[DFT (PBE)] HfNbN2 (P-6m2), Ta atom occupying a Nb lattice site, 11.1% Ta doping: unit-cell edge length a = 3.050 angstrom, c-axis length = 5.549 angstrom, mean distance between the dopant and its 6 nearest neighbours = 2.206 angstrom, relative change in volume per atom = -0.018 %
[DFT (PBE)] In2GaAlAs2N2 (Pm): ρ_calc = 5.439 g/cc, average nearest-neighbor distance = 2.157 angstrom, unit-cell edge length a = 6.189 angstrom, b lattice parameter = 3.790 angstrom, c-axis length = 6.565 angstrom, β angle of the conventional unit cell = 91.22 degrees
[HSEsol] Si3CO8 (C2), Al atom occupying a Si lattice site (site 2 of 2), 1 of 12 replaced: calculated maximum gap around the Fermi energy = 6.907 eV, calculated highest occupied to lowest unoccupied eigenvalue gap = 0.357 eV, M_tot per cell = 1 μB, maximum local spin moment = 0.255 μB
[DFT (PBEsol)] WSiC2 (P3m1), Ga substituting for Si (site 1 of 2), 1 in 8: N(E) within ~0.4 eV of EF = 0.323 states/eV per atom
[r2SCAN meta-GGA] sinoite (disilicon dinitride oxide), (110) facet, thickness t = 9.4 Å: surface energy per unit area = 2.1 J/m²
[DFT (PBEsol)] In2GaTe2Se (P3m1): unit-cell edge length a = 4.198 angstrom, c-axis length = 10.27 angstrom
[PET-MAD-S 1.6+D3(BJ) (machine-learned potential)] WMoSe2Te2 (Pmn21): bulk modulus = 40 GPa
[DFT-LDA] W2SeTe3 (P3m1), neutral W-site vacancy (next to 3 Se and 3 Te), 24-atom cell, chemical potentials of the pure elements (remark: doubtful: it includes the strain energy of another functional's geometry): defect formation enthalpy ΔHf = 3.1 eV
[r2SCAN meta-GGA] NiAs-type NiBi (P63/mmc), (10-10) surface, 14.2 Å film (remark: doubtful: the k-mesh, or the interpolation on it, may be too coarse): N(E) within ~0.2 eV of EF = 0.687 states/eV per atom
[DFT (PBEsol)] NbSiC2 (R3m), (11-20) facet, thickness t = 8.0 Å: total DOS at the Fermi energy = 0.260 states/eV per atom
[DFT (PBE)] iridium(IV) selenide (IrSe2) (C2/m): ΔHf = -0.3 eV/atom
[DFT-LDA] monoclinic GaAlO3 (C2/m), (001) facet, thickness t = 11.0 Å: valence band maximum below the vacuum level = 7.1 eV
[PET-MAD-S 1.6 (machine-learned potential)] Pb6S3SeTe2 (C2/m), (100) surface, 13.2 Å film: surface energy per unit area = 0.3 J/m²
[DFT-LDA] Ta2Ga3 (P4/m): N(E) within ~0.4 eV of EF = 0.468 states/eV per atom
[HSEsol] PbMnI4 (R-3m): calculated maximum gap around the Fermi energy = 2.896 eV, calculated highest occupied to lowest unoccupied eigenvalue gap = 2.896 eV, maximum local spin moment = 4.637 μB
[PBE+D3(BJ)] BiSbTe3, isolated sheet: calculated maximum gap around the Fermi energy = 0.807 eV, calculated highest occupied to lowest unoccupied eigenvalue gap = 0.807 eV
[DFT (PBEsol)] moncheite (platinum ditelluride) (remark: doubtful): N(E) within ~0.4 eV of EF = 0.381 states/eV per atom
[r2SCAN meta-GGA] MgZn2O3 (P3m1), neutral Zn-site vacancy (site 2 of 4), 36 atoms per supercell (remark: doubtful: the moment doesn't fit the electron count, so bands are partly filled on this k-mesh): M_tot per cell = 1.774 μB, maximum local spin moment = 0.362 μB
[DFT-LDA] Sb2Te3 (Pnma): me* = 0.20 mₑ
[DFT (PBEsol)] calcium subnitride (Ca2N) (R-3m), (11-20) facet, thickness t = 10.7 Å: average nearest-neighbor distance = 2.271 angstrom, extent of the slab's atomic coordinates along the surface normal = 8.883 angstrom, shortest nearest-neighbor distance = 2.174 angstrom
[BLYP] rhombohedral perovskite cesium tribromogermanate, Bi atom occupying a Ge lattice site, 1 of 7 replaced (remark: doubtful: it includes the strain energy of another functional's geometry): energy of substitution = 1.1 eV
[DFT (PBEsol)] SnGeSeTe (Cm): unit-cell edge length a = 13.96 angstrom, b lattice parameter = 4.176 angstrom, c-axis length = 7.307 angstrom, ρ_calc = 6.312 g/cc, average nearest-neighbor distance = 2.829 angstrom, β angle of the conventional unit cell = 100.6 degrees
[LAK] Zn6S2Se3Te (Pm): calculated band gap = 1.7 eV
[DFT (PBEsol)] Hf2Nb2CN3 (Pm), O atom occupying a N lattice site (site 1 of 3), with 8.33% oxygen, at -0.75% equibiaxial strain parallel to the (001) plane ({0001} in the hexagonal setting): unit-cell edge length a = 5.434 angstrom, b lattice parameter = 3.126 angstrom, c-axis length = 5.510 angstrom, mean distance between the dopant and its 6 nearest neighbours = 2.330 angstrom, relative change in volume per atom = 0.170 %